Calculated properties

* CoSi (P213), freestanding (100) thin film (t = 1.75 nm), 32 atomic layers, both surfaces ending in Co/Si, truncated 0.87 Å above the next Co/Si layer, ordered top-side H adsorbate layer, 5.2 × 10¹⁴ atoms/cm²: DFT-r2SCAN (remark: magnetic here, unlike the bulk, perhaps spuriously) H height above the topmost atom of the film 1.12 Å, minimum distance between adsorbed H and its nearest Si neighbor 1.66 Å, minimum distance between adsorbed H and its nearest Co neighbor 1.68 Å